Computed values

[r2SCAN meta-GGA] Ni8Cu3ZnGa2Ge5 (P1, #1) (remark: −0.98 eV and −0.65 eV on other faces): r²SCAN adsorption energy difference ΔE_H − ΔE_CH3 = -0.66 eV